Simulation summary

With DFT (LDA), we obtain for CaPtSiGe2 [I4mm] (remark: doubtful: it includes the strain energy of another functional's geometry) an energy of formation of -0.64 eV per atom.
With r2SCAN+D3(BJ), we obtain for GaCu₂RhSc₄(10-10) surface [R-3m] (5.3 Å film) a surface energy of 1.88 J/m².